Compound & Symmetry & System & Theory & Remark & Result \\
\hline
two-atom system of uncharged Ni and Cd in free space & - & lowest state found, referenced to the free atoms & scalar-relativistic PBE0 & not checked against measurements & energy relative to the separated atoms at R = 0.7 Å 608.0 eV; energy relative to the separated atoms at R = 0.8 Å 366.7 eV; energy relative to the separated atoms at R = 0.9 Å 230.8 eV; energy relative to the separated atoms at R = 1 Å 147.7 eV; energy relative to the separated atoms at R = 1.1 Å 95.12 eV; energy relative to the separated atoms at R = 1.2 Å 61.24 eV \\
B2 RuAl & Pm-3m & Zn on Ru's site & RPBE & not checked against measurements & isotropic elastic dipole (positive for lattice expansion) 2.7 eV \\
baddeleyite (zirconium dioxide) & - & Cr-on-Zr substitution (Cr_Zr), net magnetization 0 μB (q = +2), 1 μB (q = +1) & r2SCAN & the same atoms are lower as another defect; the spin is unsure; a lower electronic state was found; such values missed their lab check & emission FWHM at 0 K for electron capture in charge state +2 0.52 eV \\
LaAl & Cmcm & r2SCAN structure, axes c < b < a & r²SCAN + spin-orbit coupling & - & areal ballistic conductance for transport normal to the (111) plane 0.227 ×10¹⁵ S/m² \\
gaseous BiI & - & name: bismuth monoiodide & ωB97M-V//ωB97X-D3(BJ) & not checked against measurements; probably a little low, as the bonds to iodine come out too short & EA_v 1.63 eV \\
zinc-blende SiGe & F-43m & N on Si's site, an ordered alloy, charge 0, Td symmetry, atom: the defect's N, with 4 Ge as neighbours & r2SCAN & the cell may be too small; may depend on the cell's size and k-points & on-site force constant along the stiffest axis (all other atoms fixed) 6.53 eV/Å²; self-force constant along the middle principal axis with the rest of the lattice frozen 6.53 eV/Å²; self-force constant along the softest principal axis with the rest of the lattice frozen 6.52 eV/Å² \\
lone H adatom on pristine Si(100) (asymmetric dimers, p(2×2) periodicity) & - & - & r²SCAN+rVV10 & this method missed its lab check on barriers; the search for paths was incomplete & activation energy for adatom hopping along the easiest direction 1.766 eV; E_a for hopping along the second-fastest diffusion direction 1.979 eV \\
Al3Sc & Pm-3m & interstitial Cl, most stable site, Cl taken from Cl2 gas & r²SCAN+rVV10 on rescaled r²SCAN geometries & not checked against measurements & solution energy without ZPE correction 3.21 eV; ΔE_sol (with r2SCAN ZPE correction) 3.23 eV \\
reaction AlCpCl2* → AlCpCl* + Cl* on Al-terminated γ-TiAl(110) & - & - & optB88-vdW//rev-vdW-DF2 & this method puts whole depositions too far uphill & reaction energy with each species adsorbed separately 0.17 eV \\
interstitial O in amorphous Ga-Zn oxide (Ga:Zn = 1:5) & - & at a site where it rests at charge 0 as a peroxide ion, with O bonded to Ga at 1.93 Å, Zn at 2.03 Å, Zn at 2.18 Å, and O bonded to Zn at 2.07 Å, Ga at 2.25 Å, Fermi level at the conduction band minimum, against ½O2 & HISS & a learned potential made the glass; not checked against measurements, and a related check on crystals missed; one site in one model & defect formation energy E^f[X^q] for q = 0 1.05 eV; defect formation energy E^f[X^q] for q = -2 -2.15 eV \\
interstitial H in a stack of orthorhombic Hf0.5Zr0.5O2 between TiN(111) electrodes & - & interface 1, 1.8 Å from the electrode's surface plane, 6.3×10¹³ /cm² & PBEsol & one site in one model; the oxide holds a little charge at the Fermi level; only its sign was checked against measurements & ΔΦ_e, positive for increasing effective work function 0.00 eV \\
the gas-phase reaction Al(Me-amd)Cl2 → Al(CH3NC(CH3)NCH2)Cl2 + H & - & Me-amd: N,N'-dimethylacetamidinate & a collision-limit estimate on ωB97M(2)//PBE0-D3(BJ) with Lindemann falloff & not checked against measurements & log k upper limit (base 10, k in s⁻¹) at 300 °C and 100 Pa N2 -17.8 \\
the gas-phase dissociative ionization e⁻ + GaMe2(OH) → GaMe(OH)⁺ + CH3 + 2 e⁻ & - & - & CCSD(T)//ωB97X-D3(BJ) & not checked against measurements & 0 K thermochemical limit for the reaction 9.96 eV \\
Ti3B4 & Immm, No. 71 & Fuchs–Sondheimer p = 0, no grain-boundary scattering, averaged over orientations & RPBE + a Boltzmann size-effect model & not checked against measurements; its bulk resistivity comes from a calculation that missed its lab check & film resistivity ρ at t = 5 nm, T = 295 K 32.3 uOhm cm; film resistivity ρ at t = 10 nm, T = 295 K 24.3 uOhm cm; film resistivity ρ at t = 20 nm, T = 295 K 19.9 uOhm cm; film resistivity ρ at t = 50 nm, T = 295 K 17.3 uOhm cm \\
on-surface decomposition Co(CH3CH(CH2)NC(CH3)NCH(CH3)CH3)* → Co* + CH3CH(CH2)NC(CH3)NCH(CH3)CH3* over Co/Si-terminated CoSi(100) & - & - & RPBE//rev-vdW-DF2 & this method puts whole depositions too far uphill & reaction energy with each species adsorbed separately 0.28 eV \\
the gas-phase dissociation InCl(NH2)2⁻ → In(NH2)2⁻ + Cl & - & - & ωB97M-V//ωB97X-D3(BJ) & not checked against measurements & ΔE of dissociation at 0 K 3.37 eV \\